Cu (Fm-3m), cleavage fracture on a (111) plane decorated with Sn_Cu substitutional defects, Sn in the uncleaved crystal, Sn areal density 6.03 nm⁻², i.e. 1 per 3 primitive 2D cells, uncharged cell, interlayer spacing 2.06 Å at the cut
functional: r2SCAN
remark: estimated from the stress that remains
expansion perpendicular to the sheet: 0.39 angstrom

amorphous 1:3:2 indium-gallium-zinc oxide, O atom (bonded to 2 Ga and 1 Zn; to 2 Ga and 2 Zn without the defect; 3.93 Å from the defect) at interstitial H (charge -1; as H on metal; nearest metals Ga at 1.6 Å, Zn at 1.8 Å, Ga at 3.1 Å, In at 3.2 Å and Ga at 3.3 Å)
functional: LAK on r²SCAN geometries
remark: such values missed their lab check; a learned potential made the glass; usually not the lowest form at this charge
NQCC C_Q for ¹⁷O: 4.40 MHz

A-La2O3, Al_La–V_La, charge -3, C1 but nearly Cs symmetry, local vibrational mode: the 2nd highest of 4
functional: HSE06 at r²SCAN's lattice
remark: its lab check passed, but had no case like this
harmonic vibrational wavenumber: 667 cm^-1

the aqueous cleavage of the Si-O bond of Si(CH2NH2)(OH)2-OSiH3 (a cluster model of a low-k film or a silane's monolayer) by water, 3 further explicit waters, in pure water, associative path
functional: ωB97M-V/SMD//B3LYP-D4
remark: this method missed its lab check; the change with temperature is unreliable
Gibbs energy of activation at 80 °C taken as the largest increase from the reactants or any preceding minimum: 60.1 kJ/mol
log10 of the pseudo-first-order Eyring rate constant per bond in s⁻¹ at 80 °C in pure water: 4.0
Gibbs energy of activation at 160 °C taken as the largest increase from the reactants or any preceding minimum: 74.7 kJ/mol
log10 of the pseudo-first-order Eyring rate constant per bond in s⁻¹ at 160 °C in pure water: 3.9